Simulation summary

Y₂MgPt₂ (#127); r²SCAN; real part of the relative permittivity at 633 nm -7.4; ε″(633 nm) 14
CaMo₁₃P₉ (#187); r²SCAN; real part of the relative permittivity at 633 nm 3.5; ε″(633 nm) 22
Ca₂Ir₅InSi₂ (#127); r²SCAN; real part of the relative permittivity at 633 nm -1.9; ε″(633 nm) 18
Nb2V2Mo3 (C2/m); r²SCAN; real part of the relative permittivity at 633 nm -4.8; ε″(633 nm) 30
Y₆SnP₂S₃ (#12); r²SCAN; real part of the relative permittivity at 633 nm 2.9; ε″(633 nm) 6.9
ScNi₉Sb₂ (#123); r²SCAN; real part of the relative permittivity at 633 nm -8.6; ε″(633 nm) 24
Y₂AuAl (#38); r²SCAN; real part of the relative permittivity at 633 nm -5.7; ε″(633 nm) 14
Zr2RuAl3 (R-3m); r²SCAN; real part of the relative permittivity at 633 nm -4.6; ε″(633 nm) 20
Li₂LaTa₂O₇ (#139); r²SCAN; real part of the relative permittivity at 633 nm 1.6; ε″(633 nm) 0.68
NdRu₂B₂ (#70); r²SCAN; real part of the relative permittivity at 633 nm 6.6; ε″(633 nm) 24
LaYAg (I4mm); r²SCAN; real part of the relative permittivity at 633 nm -6.9; ε″(633 nm) 19
La₃Ni₇Ge₄ (#12); r²SCAN; real part of the relative permittivity at 633 nm -2.5; ε″(633 nm) 21